compound; symmetry; method; result
Ta2Co3P; P63/mmc; r2SCAN; "Ta-site Vzz -16.1 ×10²¹ V/m²; tantalum electric field gradient (EFG) asymmetry parameter 0.00; Ta quadrupolar coupling constant CQ (absolute value) 1230 MHz; position of the highest-frequency peak in the tantalum NQR spectrum 264 MHz; Co-site Vzz 1.12 ×10²¹ V/m²; cobalt electric field gradient (EFG) asymmetry parameter 0.53"
C6H8ClNO2; P-1; r²SCAN+rVV10; "hull distance 207 meV per atom; energy of cohesion 4.65 eV atom⁻¹; mass density 1.63 g/cm3"